crystal & method & remark & E$_m$(Pt_Ru–V_Ru) along [1$\bar{2}$10] [eV] & E$_m$(Pt_Ru–V_Ru) along [10$\bar{1}$$\bar{2}$] [eV] \\
\hline
Pt transport along the (10$\bar{1}$1)/[1$\bar{2}$10] symmetric tilt grain boundary in hexagonal close-packed Ru & DFT (r2SCAN) & this method missed its lab check & 2.08 & 2.68 \\